[PBEsol] TlBPAs (space group R3m), Ge atom occupying an As lattice site (Ge_{As}), 7.69% Ge doping: a-axis lattice constant = 3.734 angstrom, c-axis length = 19.50 angstrom, average distance from the dopant site to its 3 nearest neighbors = 2.218 angstrom, relative change in mean atomic volume = -0.460 %
[PBEsol] ordered Sn₀.₅Ge₀.₅ (space group C2/m), ε_biaxial = +4.5%, strain plane (010): a-axis lattice constant = 6.405 angstrom, unit-cell edge length b = 5.176 angstrom, c-axis length = 6.282 angstrom
[PBEsol] LiSbF2Br2 (space group Pmn21): a-axis lattice constant = 3.903 angstrom, unit-cell edge length b = 6.746 angstrom, c-axis length = 9.130 angstrom, volumetric mass density = 4.511 g/cc, average distance from each atom to its closest neighbor = 2.231 angstrom, smallest interatomic separation = 1.949 angstrom
[PBE] bismuth sulfide (Bi₂S₃), nanosheet: a-axis lattice constant = 4.048 angstrom, unit-cell edge length b = 7.013 angstrom, average distance from each atom to its closest neighbor = 2.795 angstrom, thickness d from the bottommost to the topmost atom = 6.640 angstrom, S–neighbour distance averaged over the 3 closest atoms = 2.830 angstrom
[PBE] CrTiZrN₃ (space group Imm2): a-axis lattice constant = 3.076 angstrom, unit-cell edge length b = 4.398 angstrom, c-axis length = 9.158 angstrom, volumetric mass density = 6.250 g/cc, average distance from each atom to its closest neighbor = 2.113 angstrom, Zr–neighbour distance averaged over the 6 closest atoms = 2.221 angstrom
[PBEsol] In₂CTe (space group R3m), Zn atom occupying an In lattice site (Zn_{In}) (3-fold site), 7.14% Zn doping: a-axis lattice constant = 3.902 angstrom, c-axis length = 21.77 angstrom, average distance from the dopant site to its 3 nearest neighbors = 2.147 angstrom, relative change in mean atomic volume = -1.894 %
[PBEsol] GeSi₂O₆ (space group C2), Sb atom occupying a Ge lattice site (Sb_{Ge}), 1 in every 4 substituted: a-axis lattice constant = 8.733 angstrom, unit-cell edge length b = 4.927 angstrom, c-axis length = 5.644 angstrom, average distance from the dopant site to its 4 nearest neighbors = 1.969 angstrom, relative change in mean atomic volume = 3.326 %
[PBEsol] CoNiSi4 (space group P4/mmm), under -1% of biaxial strain in the (001) plane: a-axis lattice constant = 3.733 angstrom, c-axis length = 5.412 angstrom
[PBEsol] ScInN2, (010) film, about 9 Å thick: a-axis lattice constant = 3.243 angstrom, unit-cell edge length b = 6.404 angstrom, average distance from each atom to its closest neighbor = 2.232 angstrom, thickness d from the bottommost to the topmost atom = 6.925 angstrom
[PBE+D3(BJ)] AsPI₆ (space group R3): a-axis lattice constant = 7.012 angstrom
[PBEsol] YZnGaO4 (space group R3m): a-axis lattice constant = 3.444 angstrom, c-axis length = 25.05 angstrom
[r2SCAN+D3(BJ)] ZrSn₂S₄Se₂ (space group Cm): a-axis lattice constant = 6.424 angstrom, unit-cell edge length b = 3.713 angstrom, c-axis length = 18.01 angstrom, volumetric mass density = 4.753 g/cc, average distance from each atom to its closest neighbor = 2.599 angstrom, Zr–neighbour distance averaged over the 6 closest atoms = 2.623 angstrom
[PBEsol] YB2C2 (space group P4/mbm), S substituting for B, 1 in 16: a-axis lattice constant = 5.342 angstrom, c-axis length = 3.555 angstrom, average distance from the dopant site to its 3 nearest neighbors = 1.761 angstrom, relative change in mean atomic volume = 2.326 %
[PBE] SnSi₂Ge₃ (space group P3m1): a-axis lattice constant = 4.087 angstrom, c-axis length = 20.32 angstrom
[r2SCAN] α-potassium bifluoride (space group I4/mcm), Na atom occupying a K lattice site (Na_{K}), 1 in every 8 substituted: a-axis lattice constant = 5.551 angstrom, c-axis length = 6.605 angstrom, average distance from the dopant site to its 8 nearest neighbors = 2.536 angstrom, relative change in mean atomic volume = -3.458 %
[r2SCAN] hexagonal barium cobaltite: a-axis lattice constant = 5.657 angstrom, c-axis length = 4.705 angstrom, volumetric mass density = 6.220 g/cc, average distance from each atom to its closest neighbor = 2.064 angstrom, Co–neighbour distance averaged over the 6 closest atoms = 1.871 angstrom; vs expt.: a = 5.652, c = 4.763 Å (2H-BaNiO3 type), density = 6.1 g/cm³ (BaNiO3 type)
[PBE] Sn₄GeC₃ (space group P4̄3m), Ga atom occupying a Sn lattice site (Ga_{Sn}), 25% Ga doping: a-axis lattice constant = 5.269 angstrom, average distance from the dopant site to its 4 nearest neighbors = 2.185 angstrom, relative change in mean atomic volume = -6.158 %
[PBEsol] ZrS2, sheet: a-axis lattice constant = 3.628 angstrom, thickness d from the bottommost to the topmost atom = 2.899 angstrom
[PBE] WMo₂S₆, nanosheet: a-axis lattice constant = 5.518 angstrom, average distance from each atom to its closest neighbor = 2.414 angstrom, thickness d from the bottommost to the topmost atom = 3.130 angstrom, Mo–neighbour distance averaged over the 6 closest atoms = 2.416 angstrom
[LDA] InGa₂As₃ (space group Cm): a-axis lattice constant = 7.048 angstrom, unit-cell edge length b = 12.19 angstrom, c-axis length = 4.060 angstrom
[PBE] In₂Ga₅P₇ (space group R3m): a-axis lattice constant = 3.982 angstrom, c-axis length = 68.53 angstrom
[rev-vdW-DF2] nickel metavanadate (NiV₂O₆) (space group C2/m): a-axis lattice constant = 9.949 angstrom, unit-cell edge length b = 3.147 angstrom, c-axis length = 7.481 angstrom, volumetric mass density = 3.931 g/cc, average distance from each atom to its closest neighbor = 1.730 angstrom, conventional unit-cell parameter β = 112.3 deg
[PBEsol] calcium zirconium sulfide (CaZrS₃) (space group Pnma): a-axis lattice constant = 8.170 angstrom, unit-cell edge length b = 3.695 angstrom, c-axis length = 13.87 angstrom
[r2SCAN] W2C (space group P-31m), S substituting for C (site 1 of 2), 1 in 9: a-axis lattice constant = 5.348 angstrom, c-axis length = 4.693 angstrom, average distance from the dopant site to its 6 nearest neighbors = 2.360 angstrom, relative change in mean atomic volume = 3.125 %